We ran r2SCAN meta-GGA on MgBaAsH (P3m1, #156) (remark: doubtful) and found that its m$_{e}$* is 0.38 m_e.
When TaSi (I4$_{1}$md, #109) is calculated with HSE06 hybrid DFT, the calculated band gap E$_{g}$ is 0.0 eV.
When MgRuSn (Pmmm) (on the lattice of MgRuGa) is calculated with r2SCAN meta-GGA (remark: without LO-TO splitting), the highest optical phonon frequency at Γ is 373 1/cm.
We ran AM05 on Sc3RhIn3Si2 (P-62m) and found that its calculated band gap E$_{g}$ is 0.0 eV.
When Sn$_{8}$PtIn$_{3}$ (Pm-3m, #221) is calculated with HSE06 hybrid DFT, the ΔE$_{f}$ is 0.0 eV/atom.
When ZnMgBa$_{6}$O$_{8}$ (R32, #155) is calculated with MACE-MPA-0 (machine-learned potential) (remark: without LO-TO splitting), the highest optical phonon frequency at Γ is 615 1/cm.
We ran GGA-PBEsol on barium metatantalate (BaTa$_{2}$O$_{6}$) (P4/mmm, #123) and found that its average volume per atom is 14 A^3/atom.
When Al$_{9}$NbTa$_{2}$ (Fmmm, #69) is calculated with GGA-PBEsol (remark: without LO-TO splitting), the highest optical phonon frequency at Γ is 381 1/cm.
We ran HISS on BaCsBr$_{3}$ (I4/mcm, #140) and found that its average volume per atom is 46 A^3/atom.
When MoWNbTa (I4/mmm, #139) (-1.5% biaxial strain in the (001) plane) is calculated with HSE06 hybrid DFT, the average volume per atom is 16 A^3/atom.
We ran PBEsol+SOC on CoCu$_{2}$I$_{4}$ (I-42m, #121) and found that its largest single-site spin moment (m$_{max}$) is 2.059 μB and its largest orbital moment magnitude on any atom is 0.171 μB.
When α-molybdenum monoboride (-0.8% biaxial strain in the (100) plane) is calculated with r2SCAN+rVV10+SOC, the average DOS within approximately ±0.2 eV of the Fermi level is 0.315 states/eV per atom, the strain-induced change in total energy is 2.708 meV/atom and the ⟨σ$_{∥}$⟩ (tension positive) is -5.326 GPa.
We ran GGA-PBEsol on Au$_{4}$YMg (F-43m, #216) and found that its ΔE$_{f}$ is -0.5 eV/atom.
We ran GFN1-xTB (tight binding) on Pb$_{4}$Se$_{2}$STe (Cm, #8) (+2% uniaxial strain along [001]) (remark: without LO-TO splitting) and found that its highest optical phonon frequency at Γ is 243 1/cm.
We ran GGA-PBEsol on zirconium monogermanide (ZrGe) (Cmcm, #63) (-3% biaxial strain in the (001) plane) and found that its average volume per atom is 18 A^3/atom.
We ran r2SCAN-L on AlAg (I4$_{1}$/amd, #141) and found that its average DOS within approximately ±0.2 eV of the Fermi level is 0.373 states/eV per atom.
When D019 SnTi$_{3}$ is calculated with GGA-PBEsol, the average volume per atom is 17 A^3/atom.
When Sc3S4 (I4/mmm) is calculated with PET-MAD-S 1.6 (machine-learned potential) (remark: without LO-TO splitting), the highest optical phonon frequency at Γ is 321 1/cm.
We ran PET-OMat-S (machine-learned potential) on Ca3Ag2Zn2P4 (P-3m1) and found that its minimum optical phonon frequency ω$_{min}$ at the Γ point (imaginary modes negative) is 54.84 1/cm.
We ran r2SCAN meta-GGA on Cd$_{4}$Mg$_{3}$S$_{5}$Se$_{2}$ (R3m, #160) and found that its ΔE$_{f}$ is -1.1 eV/atom.
When SnIrTe (P2$_{1}$/c, #14) (-4.5% biaxial strain in the (001) plane) is calculated with GGA-PBEsol (remark: doubtful: two programs disagree under PBEsol), the strain-induced change in total energy is 80.29 meV/atom.
We ran HSE06 hybrid DFT on Al$_{3}$Rh$_{2}$Mn (P4/mmm, #123) (+1% biaxial strain in the (110) plane) and found that its average volume per atom is 14 A^3/atom.
When Au$_{2}$Pt$_{3}$ (P-3m1, #164) is calculated with GGA-PBEsol, the bulk resistivity at room temperature is 10 uOhm cm.
When SrP3 (C2/m) is calculated with HSE06 hybrid DFT, the calculated band gap E$_{g}$ is 1.2 eV.